DFT results

Calculations on Ti2CaPbO6 [P4/mmm, no. 123] with MACE-MPA-0 (machine-learned potential) yield a mean atomic volume of 12 A^3/atom.

Calculations on Ti2HfBa3O9 [P4mm, no. 99] with r²SCAN yield an a of 4.069 angstrom, a lattice parameter c of 12.14 angstrom, a ρ of 6.857 g/cm^3 and an average nearest-neighbor distance ⟨d_NN⟩ of 2.157 angstrom.

With PBEsol, we obtain for a two-dimensional crystal of diantimony trisulfide an a of 3.800 angstrom, a cell length b of 10.71 angstrom, an average nearest-neighbor distance ⟨d_NN⟩ of 2.505 angstrom, a thickness excluding van der Waals radii of 4.975 angstrom, a d_min(Sb–first shell) of 2.431 angstrom and a maximum distance from Sb to its first-shell neighbors of 2.890 angstrom.

With PBE, we obtain for TiRb3F7 [P4/mbm, no. 127] ((001) biaxial strain, ε = -0.5%) a perpendicular strain ε_⊥ along the (001) normal of 0.400 %.

Calculations on InScN2 [Cm, no. 8] (-1.5% uniaxial strain parallel to [010]) with PBE yield an E_strained − E_unstrained of 2.779 meV per atom and a uniaxial stress (tension positive) of -4.732 GPa.

With PBEsol+D3(BJ), we obtain for ZnLiF3 [Cmcm, no. 63] (pressurized to 16 GPa) a mean atomic volume of 9 A^3/atom.

Calculations on ZrHfCaBaO6 [Pmmm, no. 47] with PBE yield a computed E_g of 3.5 eV.

Calculations on Li3NaH4 [Pmmm, no. 47] with PBE yield an incompressibility of 32 GPa.

With PBEsol, we obtain for YRh2Si2 [I4/mmm] a lowest optical phonon frequency at Γ (imaginary shown as negative) of 138.2 cm-1.

With PBEsol, we obtain for KSbP2 [Fd-3m, no. 227] a lowest optical phonon frequency at Γ (imaginary shown as negative) of -145.0 cm-1.

Calculations on MoWSSe3 [P3m1, no. 156] with LDA yield a computed E_g of 0.8 eV.

Calculations on a two-dimensional crystal of W2S3Se (both in-plane lattice constants changed by +0.75%) with TPSS (remark: doubtful) yield an ionization potential (IP) of 5.4 eV.